Simulation summary

rhombohedral InBSb2 [R3m] by optB88-vdW (remark: without LO-TO splitting) → highest zone-center phonon 487 cm-1
BiSbTe3 [R3m], -4.5% uniaxial strain along [11-20] by PBE+D3(BJ) → energy relative to the unstrained cell 11.57 meV/atom, uniaxial stress, positive in tension -2.487 GPa
trigonal InGa2P3 [P3m1], at 8 GPa by GW (G0W0@PBE) → calculated band gap 1.9 eV
cubic ZnTaSbO6 [F-43m] by SevenNet-0+D3(BJ) (machine-learned potential) → volume 13 Å³/atom
trigonal ScAlN2 [P3m1], +1.5% uniaxial strain parallel to [0001] by r2SCAN → energy relative to the unstrained cell 1.130 meV/atom, uniaxial stress, positive in tension 2.038 GPa
MgZnO2 [R-3m], +2% biaxial strain in the (0001) plane, other dimensions held by PBE (remark: doubtful) → hole mass (harmonic mean over directions) 1.152 m_e
orthorhombic BaFe2P2I2 [Immm], FM state by PBE → magnetic moment 0.3 μB/atom
HfZrRe2Si2 [Amm2], -1.5% uniaxial strain along [100] by PET-OMAD-S (machine-learned potential) → volume 15 Å³/atom